PBEsol, at 300 K with vibrations predicts that Fe₇Co [Im3̄m, no. 229] has an atomic volume at 300 K with phonon contributions (PBEsol) of 11.03 Å^3/atom.